formula	case	functional	remark	result
CoCp2 adsorbed on TiN(111), with a full layer of O in the places of the next N, and H on one O in three	coverage 1.08 per nm², intact	r2SCAN+rVV10	an idealized termination	shortest adsorbate-surface Co(ads)···H(surf) contact (non-bonded) 2.75 Å; largest Co-C bond length change upon adsorption -0.024 Å
dicobalt hexacarbonyl tert-butylacetylene adsorbed on amorphous Al2O3 with 7.2 OH per nm²	coverage 0.45 per nm², intact	r2SCAN+rVV10	one small patch, and a learned potential made the glass; the surface is metastable, as it has a lower form	shortest adsorbate-surface Co(ads)···H(surf) contact (non-bonded) 2.66 Å; largest Co-C bond length change upon adsorption 0.017 Å; largest change in Co-Co bond length on adsorption 0.012 Å